Computed values

* amorphous In-Ga-Zn-O (In:Ga:Zn = 1:1:2), O atom (of a hydroxyl; neighbours Zn at 2.08 Å (which has 4 O), Zn at 2.11 Å (4 O), In at 2.13 Å (5 O); H at 0.988 Å; 0.99 Å from the defect) at interstitial H (charge +1; as a hydroxyl; nearest metals Zn at 2.4 Å, Zn at 2.6 Å, Ga at 2.6 Å, In at 2.8 Å and Ga at 2.8 Å): HSE06 on r2SCAN geometries (remark: such values missed their lab check; a learned potential made the glass) ¹⁷O quadrupole coupling C_Q (eQV_zz/h) -4.90 MHz, ηQ 0.19
* amorphous GaZnO_x (Ga/Zn = 1/1), O atom (bonded to 1 Ga and 3 Zn; 2.84 Å from the defect) at interstitial H (charge -1; as H on metal; nearest metals Ga at 1.6 Å, Zn at 2.1 Å, Ga at 2.9 Å, Zn at 3.0 Å and Zn at 3.3 Å): LAK on r2SCAN geometries (remark: such values missed their lab check; a learned potential made the glass; usually not the lowest form at this charge) ¹⁷O quadrupole coupling C_Q (eQV_zz/h) 2.26 MHz
* amorphous In-Ga-Zn-O (In:Ga:Zn = 3:2:1), O atom (of a hydroxyl; neighbours Ga at 1.97 Å (which has 5 O), In at 2.22 Å (6 O), In at 2.47 Å (6 O); H at 0.975 Å; 0.97 Å from the defect) at interstitial H (charge +1; as a hydroxyl; nearest metals Ga at 2.4 Å, In at 2.6 Å, Ga at 2.7 Å, Ga at 2.7 Å and In at 3.2 Å): HSE06 on r2SCAN geometries (remark: such values missed their lab check; a learned potential made the glass; the sign means little, as η is near 1) ¹⁷O quadrupole coupling C_Q (eQV_zz/h) -5.91 MHz, ηQ 0.91
* amorphous In-Ga-Zn-O (In:Ga:Zn = 5:1:6), O atom (bonded to 2 In and 2 Zn at 2.01 to 2.16 Å), melt-quench model no. 7, without defects: HSE06 on r2SCAN geometries (remark: such values missed their lab check; a learned potential made the glass) ¹⁷O quadrupole coupling C_Q (eQV_zz/h) -2.16 MHz
* amorphous In-Ga-Zn-O (In:Ga:Zn = 2:3:1), O atom (bonded to 1 In and 2 Ga; 2.42 Å from the defect) at interstitial H (charge +1; as a hydroxyl; nearest metals Ga at 2.4 Å, Ga at 2.5 Å, Ga at 2.6 Å, In at 2.8 Å and Zn at 2.8 Å): r2SCAN (remark: such values missed their lab check; a learned potential made the glass) ¹⁷O quadrupole coupling C_Q (eQV_zz/h) 4.86 MHz, ηQ 0.48
* amorphous InGaO_x (In/Ga = 2/1), O atom (bonded to 3 In and 1 Ga; 2.42 Å from the defect) at an O vacancy (charge +2; the missing O was bonded to 2 In and 2 Ga; nearest metals Ga at 2.3 Å, Ga at 2.3 Å, In at 2.4 Å, In at 2.4 Å and In at 3.6 Å): r2SCAN (remark: such values missed their lab check; a learned potential made the glass) ¹⁷O quadrupole coupling C_Q (eQV_zz/h) -2.91 MHz, ηQ 0.46
* amorphous In-Ga oxide (In:Ga = 1:1), O atom (bonded to 2 In and 1 Ga; 3.63 Å from the defect) at interstitial H (charge -1; as a hydroxyl; nearest metals In at 2.5 Å, In at 2.5 Å, In at 2.6 Å, In at 2.8 Å and Ga at 3.0 Å): HSE06 on r2SCAN geometries (remark: such values missed their lab check; a learned potential made the glass; metals trap two of the electrons, and in HSE06 such forms are almost never as stable as charge +1; includes a lasting rearrangement of the glass; the sign means little, as η is near 1) ¹⁷O quadrupole coupling C_Q (eQV_zz/h) 4.83 MHz
* amorphous InZnO_x (In/Zn = 2/1), O atom (bonded to 2 In and 2 Zn; 2.53 Å from the defect) at an O vacancy holding one H (charge +1; as H on metal; the missing O was bonded to 4 In and 1 Zn; nearest metals Zn at 2.1 Å, In at 2.3 Å, In at 2.3 Å, In at 2.5 Å and In at 2.7 Å): HSE06 on r2SCAN geometries (remark: such values missed their lab check; a learned potential made the glass; the sign means little, as η is near 1) ¹⁷O quadrupole coupling C_Q (eQV_zz/h) -3.76 MHz
* amorphous In-Ga-Zn-O (In:Ga:Zn = 1:2:1), O atom (bonded to 1 In, 1 Ga and 2 Zn at 1.88 to 2.18 Å), melt-quench model no. 7, without defects: HSE06 on r2SCAN geometries (remark: such values missed their lab check; a learned potential made the glass) ¹⁷O quadrupole coupling C_Q (eQV_zz/h) 2.73 MHz
* amorphous GaZnO_x (Ga/Zn = 1/2), O atom (bonded to 2 Ga and 1 Zn; 3.74 Å from the defect) at an O vacancy with one H 2.4 Å away (charge -1; as H on metal; the missing O was bonded to 1 Ga and 3 Zn; the metals nearest to the vacant site are Zn at 1.6 Å, Ga at 1.8 Å, Zn at 2.0 Å, Zn at 2.5 Å and Zn at 3.5 Å): r2SCAN (remark: such values missed their lab check; a learned potential made the glass; metals trap two of the electrons, and in HSE06 such forms are almost never as stable as charge +1) ¹⁷O quadrupole coupling C_Q (eQV_zz/h) 5.09 MHz, ηQ 0.43
* amorphous InZnO_x (In/Zn = 1/5), O atom (neighbours Zn at 1.89 Å (which has 4 O), Zn at 1.95 Å (4 O), Zn at 1.97 Å (4 O), Zn at 2.07 Å (4 O); 3.86 Å from the defect) at an O vacancy (charge 0; the missing O was bonded to 2 In and 2 Zn; nearest metals In at 1.5 Å, Zn at 2.0 Å, In at 2.5 Å, Zn at 2.5 Å and Zn at 3.3 Å): LAK on r2SCAN geometries (remark: such values missed their lab check; a learned potential made the glass; includes a lasting rearrangement of the glass) ¹⁷O quadrupole coupling C_Q (eQV_zz/h) 1.28 MHz, ηQ 0.77
* amorphous In-Ga-Zn-O (In:Ga:Zn = 1:4:1), O atom (bonded to 1 In, 1 Ga and 1 Zn at 1.82 to 2.11 Å), melt-quench model no. 4, without defects: HSE06 on r2SCAN geometries (remark: such values missed their lab check; a learned potential made the glass) ¹⁷O quadrupole coupling C_Q (eQV_zz/h) 6.46 MHz